Calculated properties

compound & symmetry & functional & electronic DOS in a window of about ±0.2 eV centered on the Fermi energy [states/eV per atom] & average v_F [10⁵ m/s] \\
\hline
CoCuAl & F-43m & optB88-vdW & 0.846 & 2.970 \\